## dissociation of adsorbed MoO<sub>2</sub>Br<sub>2</sub> into adsorbed MoOBr<sub>2</sub> and O on O-precovered Mo(110) (8.0 O atoms per nm²), slab area 1.12 × 10⁻¹⁴ cm² per cell
harmonic transition-state theory on RPBE//rev-vdW-DF2 results
remark: the barrier may be far too high, as the path may not begin at the reactant's lowest pose; the saddle has no imaginary mode on a rigid slab; the layer rearranges into a higher form than its reference, and a lower one may exist
log10 of the backward rate constant in s⁻¹ (300 °C, per site at unit coverages): 6.3
log10 of the reaction probability per collision from the gas (300 °C, if the layer doesn't block it): 0.0

## bond scission in SiBr<sub>2</sub>Cl<sub>2</sub>* yielding SiBr<sub>2</sub>Cl* + Cl* on hexagonal MoSi<sub>2</sub>(10-11) terminated by Si atoms
harmonic transition-state theory on RPBE//rev-vdW-DF2 results
remark: the surface itself rearranges
log10 of the backward rate constant in s⁻¹ (300 °C, per site at unit coverages): 2.4

## formation of Ru(acac)* and acac* from Ru(acac)2* on Ru(10-11), acac: acetylacetonate
harmonic transition-state theory on optB88-vdW//rev-vdW-DF2 results
remark: the same calculation in rev-vdW-DF2 missed its lab check on barriers; close to its periodic image, so may depend on the cell's size; no saddle, and the path may rise further
log10 of the backward rate constant in s⁻¹ (300 °C, per site at unit coverages): -0.1